| Crystal | System | Functional | Result |
|---|---|---|---|
| the transition state of the gas-phase silylation Hf(N(CH3)2)4 + SiHCl3 → Hf(N(CH3)2)3(SiCl3) + HN(CH3)2 | singlet path | ωB97X-D3(BJ) | Hf-N distance (breaking bond) 2.17 Å; Hf-N Mayer bond order (breaking bond) 0.66; H-Si distance (breaking bond) 1.81 Å; H-Si Mayer bond order (breaking bond) 0.77; Hf-Si distance (forming bond) 4.24 Å; Hf-Si Mayer bond order (forming bond) 0.04 |
| transition state of the gas-phase silylation Hf(N(CH3)2)3Cp + Si2H6 → Hf(N(CH3)2)2(SiH3)Cp + SiH3N(CH3)2 | singlet PES | ωB97X-D3(BJ) | Hf-N distance (breaking bond) 2.38 Å; Hf-N Mayer bond order (breaking bond) 0.37; Si-Si distance (breaking bond) 2.56 Å; Si-Si Mayer bond order (breaking bond) 0.63; Hf-Si distance (forming bond) 2.95 Å; Hf-Si Mayer bond order (forming bond) 0.44 |
| the gas-phase protolysis Hf(N(CH3)2)3Cp + N2H4 → Hf(N(CH3)2)3(NH2NH) + CpH | - | ωB97X-D3(BJ) | Hf-N distance (new bond in the first product) 2.06 Å; Hf-N Mayer bond order (new bond in the first product) 1.20; Hirshfeld charge on the Hf in the first product 0.68 e; H-C distance (new bond in the second product) 1.11 Å; H-C Mayer bond order (new bond in the second product) 0.92 |
| product complex of the gas-phase ligand exchange Hf(N(CH3)2)4 + AlCl3 → Hf(N(CH3)2)3Cl + Al(N(CH3)2)Cl2 | S = 0 | ωB97X-D3(BJ) | Hf-N distance (bond that the reaction breaks) 2.34 Å; Hf-N Mayer bond order (bond that the reaction breaks) 0.47; Al-Cl distance (bond that the reaction breaks) 4.88 Å; Al-Cl Mayer bond order (bond that the reaction breaks) 0.00; Hf-Cl distance (bond that the reaction forms) 2.43 Å; Hf-Cl Mayer bond order (bond that the reaction forms) 1.03 |
| product complex of the gas-phase reaction Hf(N(CH3)2)3Cp + HOSiH2OSiH2OH → Hf(OSiH2OSiH2OH)(N(CH3)2)2Cp + HN(CH3)2 | singlet; path: direct proton transfer from the second OH; second reactant: a molecular model of a pair of neighbouring silanols; surface modeled: silica | ωB97X-D3(BJ) | Hf-N distance (bond that the reaction breaks) 2.48 Å; Hf-N Mayer bond order (bond that the reaction breaks) 0.31; H-O distance (shorter bond that the reaction breaks) 2.97 Å; H-O Mayer bond order (shorter bond that the reaction breaks) 0.00; H-O distance (longer bond that the reaction breaks) 5.24 Å; H-O Mayer bond order (longer bond that the reaction breaks) 0.00 |